First-principles data

tetragonal Zn₄VTi (P4/mmm), (110)-oriented surface, d_slab = 5.8 Å; PBEsol; mean nearest-neighbour distance 2.552 Å; geometric slab thickness excluding atomic radii 4.042 Å; minimum distance between any two atoms 2.376 Å
tetragonal NiCaGe (P4/nmm), (100)-oriented surface, d_slab = 12.4 Å; r2SCAN; mean nearest-neighbour distance 2.527 Å; geometric slab thickness excluding atomic radii 10.71 Å; minimum distance between any two atoms 2.309 Å
tetragonal Fe₃Ti₂Sc (P4/mmm), (101)-oriented surface, d_slab = 11.2 Å; r2SCAN (remark: doubtful); mean nearest-neighbour distance 2.500 Å; geometric slab thickness excluding atomic radii 10.62 Å; minimum distance between any two atoms 2.385 Å
Ba2VO4 (I4/mmm), (001) surface, 19.9 Å film; r2SCAN; mean nearest-neighbour distance 2.158 Å; geometric slab thickness excluding atomic radii 16.82 Å; minimum distance between any two atoms 1.850 Å
tetragonal Cu₂Ag₂Co₃ (I4mm), (100)-oriented surface, d_slab = 4.0 Å; PBEsol; mean nearest-neighbour distance 2.399 Å; geometric slab thickness excluding atomic radii 3.744 Å; minimum distance between any two atoms 2.063 Å
PtNb₂, (101)-cut slab, about 12 Å thick, with tantalum in place of the outermost niobium; PBEsol; mean nearest-neighbour distance 2.629 Å; thickness d from the bottommost to the topmost atom 10.27 Å; d_NN between a substituted site and the rest of the film 2.558 Å
monoclinic HgNa₂F₄ (C2/m), (010)-oriented surface, d_slab = 8.5 Å; r2SCAN; mean nearest-neighbour distance 2.147 Å; geometric slab thickness excluding atomic radii 7.117 Å; minimum distance between any two atoms 2.036 Å
monoclinic AsP (P2₁/m), isolated sheet, 1 monolayer; r2SCAN+D3(BJ); mean nearest-neighbour distance 2.319 Å; thickness d from the bottommost to the topmost atom 1.436 Å; unit-cell parameter a 3.405 Å; b 5.918 Å